First-principles data

elemental silicon (Si) in Fd-3m, No. 227, ordered Ge-for-Si substitution (1 per 8 Si sites), cell formula Si7Ge, SG P-43m, charge 0, tensile axis [111], other σij = 0 by HSE06 on r2SCAN geometries (remark: not checked against measurements; a rough estimate, from a coarse k-mesh; earlier instabilities weren't tested) → ideal tensile strength (ITS) estimate at the critical strain from r2SCAN 21.6 GPa
hexagonal aluminium nitride (AlN) in P63mc, No. 186, B4 phase, fixed isotropic pressure 8 GPa, tensile axis [2-1-10], all other stresses relaxed, hydrostatic state as the reference for stress and strain by RPBE (remark: not checked against measurements) → ideal strength in tension (first peak of the true stress vs. strain curve) 30.3 GPa, engineering strain at the peak of the tensile stress–strain curve 15 %
perfect crystal of bcc Mo, pulled normal to (321) at 0 K with the lateral lattice held and no shear, in its smallest cell, which allows no slip by DFT-r2SCAN (remark: not checked against measurements) → ideal tensile strength (maximum normal stress) 44.6 GPa
substitutional bismuth impurity at the Σ5 (310)[001] symmetric tilt grain boundary in face-centered cubic copper, 40-site bicrystal (narrowest width 3.6 Å, GBs 12 Å apart) with one Bi per 0.20 nm² of GB, stretched normal to the GB plane at 0 K with the lateral cell vectors frozen by DFT-PBEsol (remark: not checked against measurements; usually a few % past an instability) → ideal tensile strength (maximum normal stress) 13.4 GPa
hexagonal ruthenium metal (Ru) in P63/mmc, No. 194, tensile axis [0001], superimposed isotropic tension held at 2 GPa, remaining stresses relaxed, with the hydrostatically expanded crystal as the stress and strain reference by RPBE (remark: not checked against measurements; in r2SCAN an instability sets in before the peak) → ideal strength in tension (first peak of the true stress vs. strain curve) 45.3 GPa, engineering strain at the peak of the tensile stress–strain curve 17.5 %
cubic ruthenium monoaluminide (RuAl) in Pm-3m, No. 221, under [100] uniaxial tensile stress by DFT-PBEsol (remark: the same calculation in r2SCAN missed its lab check) → ideal strength in tension (first peak of the true stress vs. strain curve) 23.4 GPa
hexagonal gallium(III) nitride (GaN) in P63mc, No. 186, wurtzite, [2-1-10] tension under constant 2 GPa hydrostatic tensile stress, other stress components relaxed, stress and strain relative to the hydrostatic state by RPBE (remark: not checked against measurements) → ideal strength in tension (first peak of the true stress vs. strain curve) 31.1 GPa, engineering strain at the peak of the tensile stress–strain curve 25 %
cubic gallium(III) arsenide (GaAs) in F-43m, No. 216, under [221] uniaxial tensile stress by DFT-PBEsol (remark: the same calculation in r2SCAN missed its lab check) → ideal strength in tension (first peak of the true stress vs. strain curve) 12.7 GPa